At the r2SCAN meta-GGA level, CsCOF3 (space group P2_1/c, monoclinic) shows a largest ωLO among the polar modes of 1630 cm-1.